First-principles data

When free carriers (electrons) in orthorhombic silver(III) oxide (Ag2O3) (Fdd2) is calculated with HSE06+SOC, the Seebeck coefficient (1e+18 cm⁻³ doping, 900 K) is -719 uV/K, the Seebeck coefficient (1e+19 cm⁻³ doping, 900 K) is -521 uV/K, the Seebeck coefficient (1e+20 cm⁻³ doping, 900 K) is -324 uV/K and the Seebeck coefficient (1e+21 cm⁻³ doping, 900 K) is -140 uV/K.

When free carriers (electrons) in orthorhombic indium tantalate (InTaO4) (Cmmm) is calculated with r2SCAN+SOC, the Seebeck coefficient (1e+18 cm⁻³ doping, 900 K) is -644 uV/K, the Seebeck coefficient (1e+19 cm⁻³ doping, 900 K) is -447 uV/K, the Seebeck coefficient (1e+20 cm⁻³ doping, 900 K) is -258 uV/K and the Seebeck coefficient (1e+21 cm⁻³ doping, 900 K) is -120 uV/K.

We ran r2SCAN+SOC on holes in orthorhombic lead titanium oxide Pb3TiO6 (Cmc2_1) (remark: The undoped crystal's own electrons and holes change the coefficient by 10 μV/K or more up to 10¹⁸ per cm³ at 900 K, and the second set's often at heavier doping and lower temperature too. Those values hang on the gap, and on giving electrons and holes the same relaxation time. r2SCAN usually makes a gap too narrow. HSE06 gives these bands a gap of 1.93 eV) and found that its Seebeck coefficient (1e+18 cm⁻³ doping, 900 K) is 721 uV/K, its Seebeck coefficient (1e+19 cm⁻³ doping, 900 K) is 542 uV/K, its Seebeck coefficient (1e+20 cm⁻³ doping, 900 K) is 344 uV/K and its Seebeck coefficient (1e+21 cm⁻³ doping, 900 K) is 147 uV/K.

When free carriers (electrons) in monoclinic AsSSe (C2/m) is calculated with HSE06+SOC, the Seebeck coefficient (1e+18 cm⁻³ doping, 900 K) is -196 uV/K, the Seebeck coefficient (1e+19 cm⁻³ doping, 900 K) is -355 uV/K, the Seebeck coefficient (1e+20 cm⁻³ doping, 900 K) is -197 uV/K and the Seebeck coefficient (1e+21 cm⁻³ doping, 900 K) is -72 uV/K.

We ran HSE06+SOC on holes in orthorhombic AuGeInS3 (Cmcm) and found that its Seebeck coefficient (1e+18 cm⁻³ doping, 900 K) is 597 uV/K, its Seebeck coefficient (1e+19 cm⁻³ doping, 900 K) is 400 uV/K, its Seebeck coefficient (1e+20 cm⁻³ doping, 900 K) is 207 uV/K and its Seebeck coefficient (1e+21 cm⁻³ doping, 900 K) is 70 uV/K.

We ran r2SCAN+SOC on free carriers (electrons) in rhombohedral silver nitrate (AgNO3) (R3c) and found that its Seebeck coefficient (1e+18 cm⁻³ doping, 900 K) is -722 uV/K, its Seebeck coefficient (1e+19 cm⁻³ doping, 900 K) is -523 uV/K, its Seebeck coefficient (1e+20 cm⁻³ doping, 900 K) is -327 uV/K and its Seebeck coefficient (1e+21 cm⁻³ doping, 900 K) is -144 uV/K.

We ran HSE06+SOC on electrons in Ag3InAl2Se6 (I-4) and found that its Seebeck coefficient (1e+18 cm⁻³ doping, 900 K) is -403 uV/K, its Seebeck coefficient (1e+19 cm⁻³ doping, 900 K) is -213 uV/K and its Seebeck coefficient (1e+20 cm⁻³ doping, 900 K) is -68 uV/K.

When electrons in CaAlB3O7 (Cmme) is calculated with r2SCAN+SOC, the Seebeck coefficient (1e+18 cm⁻³ doping, 900 K) is -653 uV/K, the Seebeck coefficient (1e+19 cm⁻³ doping, 900 K) is -456 uV/K, the Seebeck coefficient (1e+20 cm⁻³ doping, 900 K) is -265 uV/K and the Seebeck coefficient (1e+21 cm⁻³ doping, 900 K) is -114 uV/K.

When holes in Li2TaNbO6 (P4mm) is calculated with HSE06+SOC, the Seebeck coefficient (1e+18 cm⁻³ doping, 900 K) is 816 uV/K, the Seebeck coefficient (1e+19 cm⁻³ doping, 900 K) is 618 uV/K, the Seebeck coefficient (1e+20 cm⁻³ doping, 900 K) is 419 uV/K and the Seebeck coefficient (1e+21 cm⁻³ doping, 900 K) is 222 uV/K.

When holes in tetragonal BKN2Na2 (I4/mmm) is calculated with HSE06+SOC, the Seebeck coefficient (1e+18 cm⁻³ doping, 900 K) is 851 uV/K, the Seebeck coefficient (1e+19 cm⁻³ doping, 900 K) is 653 uV/K, the Seebeck coefficient (1e+20 cm⁻³ doping, 900 K) is 454 uV/K and the Seebeck coefficient (1e+21 cm⁻³ doping, 900 K) is 256 uV/K.

We ran r2SCAN+SOC on free carriers (electrons) in monoclinic silicon monotelluride (SiTe) (Cm) (remark: The undoped crystal's own electrons and holes change the coefficient by 10 μV/K or more up to 10¹⁸ per cm³ at 600 K and up to 10¹⁹ at 900 K, and the second set's often at heavier doping and lower temperature too. Those values hang on the gap, and on giving electrons and holes the same relaxation time. r2SCAN usually makes a gap too narrow. HSE06 gives these bands a gap of 0.92 eV) and found that its Seebeck coefficient (1e+18 cm⁻³ doping, 900 K) is -139 uV/K, its Seebeck coefficient (1e+19 cm⁻³ doping, 900 K) is -370 uV/K, its Seebeck coefficient (1e+20 cm⁻³ doping, 900 K) is -286 uV/K and its Seebeck coefficient (1e+21 cm⁻³ doping, 900 K) is -121 uV/K.

When holes in tetragonal Ca4SSb2 (I-42d) is calculated with r2SCAN+SOC, the Seebeck coefficient (1e+18 cm⁻³ doping, 900 K) is 587 uV/K, the Seebeck coefficient (1e+19 cm⁻³ doping, 900 K) is 392 uV/K, the Seebeck coefficient (1e+20 cm⁻³ doping, 900 K) is 214 uV/K and the Seebeck coefficient (1e+21 cm⁻³ doping, 900 K) is 81 uV/K.

When holes in Ag2InGaO4 (P-3m1) is calculated with r2SCAN+SOC (remark: The undoped crystal's own electrons and holes change the coefficient by 10 μV/K or more up to 10¹⁸ per cm³ at 600 K and up to 10¹⁹ at 900 K, and the second set's often at heavier doping and lower temperature too. Those values, of which some even have their sign reversed, hang on the gap, and on giving electrons and holes the same relaxation time. r2SCAN usually makes a gap too narrow. HSE06 gives these bands a gap of 1.74 eV), the Seebeck coefficient (1e+18 cm⁻³ doping, 900 K) is -115 uV/K, the Seebeck coefficient (1e+19 cm⁻³ doping, 900 K) is 562 uV/K, the Seebeck coefficient (1e+20 cm⁻³ doping, 900 K) is 454 uV/K and the Seebeck coefficient (1e+21 cm⁻³ doping, 900 K) is 255 uV/K.

When free carriers (electrons) in rhombohedral AsCdGaS (R3m) is calculated with HSE06+SOC, the Seebeck coefficient (1e+18 cm⁻³ doping, 900 K) is -338 uV/K and the Seebeck coefficient (1e+19 cm⁻³ doping, 900 K) is -160 uV/K.

When free carriers (electrons) in orthorhombic calcium aluminum germanide Ca3Al2Ge2 (Immm) is calculated with r2SCAN+SOC (remark: The undoped crystal's own electrons and holes change the coefficient by 10 μV/K or more up to 10²¹ per cm³ at 300 K, up to 10²¹ at 600 K and up to 10²¹ at 900 K, and the second set's often at heavier doping and lower temperature too. Those values, of which some even have their sign reversed, hang on the overlap, and on giving electrons and holes the same relaxation time. r2SCAN can close a real gap. HSE06 gives these bands no gap), the Seebeck coefficient (1e+18 cm⁻³ doping, 900 K) is -4 uV/K, the Seebeck coefficient (1e+19 cm⁻³ doping, 900 K) is -4 uV/K, the Seebeck coefficient (1e+20 cm⁻³ doping, 900 K) is -3 uV/K and the Seebeck coefficient (1e+21 cm⁻³ doping, 900 K) is -1 uV/K.

We ran HSE06 on electrons in Sc2Mo3O12 (Pbcn) and found that its Seebeck coefficient (1e+18 cm⁻³ doping, 900 K) is -734 uV/K, its Seebeck coefficient (1e+19 cm⁻³ doping, 900 K) is -536 uV/K, its Seebeck coefficient (1e+20 cm⁻³ doping, 900 K) is -338 uV/K and its Seebeck coefficient (1e+21 cm⁻³ doping, 900 K) is -148 uV/K.